compound & space group & functional & result \\
\hline
monoclinic YC$_{7}$I$_{2}$ & C2/m & r²SCAN+rVV10 & volume 17.2 Å3/atom \\
orthorhombic NiRb$_{2}$P$_{2}$ & Cmcm & HSE06 & theoretical E$_{g}$^dir 1.99 eV \\
monoclinic TiYLa$_{2}$O$_{6}$ & P2$_{1}$/c & r2SCAN & volume 13.8 Å3/atom \\
NiRu3Rh2 & P-62m & r2SCAN & volume 13.1 Å3/atom \\
rhombohedral GaCo$_{3}$La$_{2}$ & R$\bar{3}$m & r2SCAN & volume 18.4 Å3/atom \\
double perovskite AuAgCs$_{2}$Cl$_{6}$ & I4/mmm & HSE06 & magnetic moment per atom 0.00 μB/atom \\
tetragonal Ag$_{2}$SrSiS$_{4}$ & I$\bar{4}$2m & HSE06 & theoretical E$_{g}$^dir 2.34 eV \\
rhombohedral PdHgF$_{6}$ & R$\bar{3}$ & HSE06 & theoretical E$_{g}$^dir 3.65 eV \\
cubic IrTi$_{6}$Ge & Pm$\bar{3}$ & r2SCAN & formation energy from the elements -0.53 eV atom⁻¹ \\
Be7Se4S3 & P63 & r2SCAN & ion-clamped dielectric constant (r²SCAN) 5.38 \\
tetragonal AuNa$_{4}$K & I4/mcm & r2SCAN & formation energy from the elements -0.11 eV atom⁻¹ \\
tetragonal ReSiB & I4mm & r2SCAN & formation energy from the elements -0.12 eV atom⁻¹ \\
cubic CsPF$_{6}$ & Pa$\bar{3}$ & r²SCAN0 & volume 16.6 Å3/atom \\
rhombohedral TcMnF$_{6}$ & R$\bar{3}$ & r²SCAN+U & mass density 3.92 g/cm3 \\
Li2FeC & P6/mmm & r2SCAN & mass density 2.84 g/cm3; energy of cohesion 3.59 eV atom⁻¹; Fermi-level density of states 0.46 per eV per atom \\
monoclinic WCuO$_{3}$F$_{2}$ & Cc & a study of an altermagnet's splitting in HSE06 (with r²SCAN's k-mesh correction) & mean altermagnetic spin-splitting energy calculated with the HSE06 hybrid functional 0.027 eV \\